Simulation summary

Mg₄ZnS₅ (No. 160) by HSE06 -> energy of formation -1.44 eV per atom
Ba₂Sr(CO₃)₃ (No. 186) by r2SCAN -> energy of formation -2.42 eV per atom
Pd₄S (No. 114) by r2SCAN -> energy of formation -0.22 eV per atom [experimental value: formation enthalpy -16.5 kcal/mol (298 K)]
AlSiCN (No. 25) by r2SCAN+rVV10 -> energy of formation -0.81 eV per atom
SrAl₂O₄ (No. 5) by r2SCAN -> energy of formation -3.32 eV per atom [experimental value: SrAl2O4 (α, P21): formation enthalpy -2338.9 kJ/mol (298 K)]
BaPtH4 (Immm) by r2SCAN -> energy of formation -0.65 eV per atom
Mn₃C (No. 62) by r2SCAN -> energy of formation 0.02 eV per atom [experimental value: formation enthalpy -15.048 kJ/mol (298 K)]
V₅Ge₄ (No. 62) by PBEsol -> energy of formation -0.32 eV per atom